First-principles data

crystal & case & theory & remark & Fermi contact hyperfine coupling of ³⁹K [MHz] & b for ³⁹K (A∥ = a + 2b) [MHz] \\
\hline
OZn & potassium incorporated on the zinc sublattice, charge 0, spin 1/2, about Cs symmetry, nucleus: K with 5 O at 2.39 to 3.16 Å, part of the defect, 2.39 Å from the atom with the most spin & r2SCAN on HSE06 geometries & the isotropic part lacks core polarization & -0.71 & 2.12 \\